First-principles data

Mo(110), with half a layer of O in threefold hollows (2×1), surface Mo atom (bonded to 2 O, H and 10 Mo, and to C of the adsorbate; 1.1 Å below the adsorbate-free surface's top heavy atom) beside intact adsorbed MgCp2, coverage 0.89 per nm² by RPBE ΔSCF on r2SCAN+rVV10 geometries (remark: its lab check passed, but had no case like this; partly dissociated, with a bond stretched by over 18%) -> Mo 3d5/2 core-level binding energy relative to EF (calibrated against one experimental peak) 228.33 eV, binding energy offset of the molybdenum 3d5/2 photoemission peak from the substrate's own peak 0.43 eV